Calculated properties

Within HISS, W on Hf's site next to a vacancy of O in monoclinic HfO2 (P21/c) (on the O site with 4 Hf neighbours at a mean 2.20 Å, net spin 2 μB at charge 0 and 3 μB at charge -1, in a metastable form at charge -1) is found to have a configuration coordinate displacement ΔQ for the 0/-1 transition of 2.67 amu^½ Å and a maximum displacement of any atom between the q = 0 and q = -1 geometries of 0.13 angstrom.
Within HISS, a Tc substitutional on Si (TcSi) in low quartz (SiO2) (μ_tot(q = -2) = 3 μB, μ_tot(q = -3) = 4 μB, q = -2 in a metastable atomic configuration) (remark: an unsure charge correction) is found to have a configuration coordinate displacement ΔQ for the -2/-3 transition of 4.05 amu^½ Å and a maximum displacement of any atom between the q = -2 and q = -3 geometries of 0.40 angstrom.
an O vacancy near the interface of nitrided SiO2 on 4H-SiC(11-20) (5.3 Å deep in the a-SiO2 layer measured from interface 1, bonded to 2 Si) was studied in HSE06 (remark: one site in one model; one charge is only metastable; this method missed its lab check; includes rebonding), where its configuration coordinate displacement ΔQ for the +2/0 transition equals 11.6 amu^½ Å.
Within HSE06, a P substitutional on Al (PAl) in w-AlN (overall spin moment 0 μB when the defect charge is 0, 1 μB when it is -1) (remark: one charge is never the lowest (negative U)) is found to have a configuration coordinate displacement ΔQ for the 0/-1 transition of 3.19 amu^½ Å and a maximum displacement of any atom between the q = 0 and q = -1 geometries of 0.48 angstrom.